According to DFT (r2SCAN), Sc3Pd (Pnma, No. 62) has a Sc 3d PDOS per atom integrated over occupied states of 1.8, an occupied Sc 3d band center relative to the Fermi level of -1.31 eV, a Pd 4d PDOS per atom integrated over occupied states of 9.2 and an occupied Pd 4d band center relative to the Fermi level of -3.84 eV.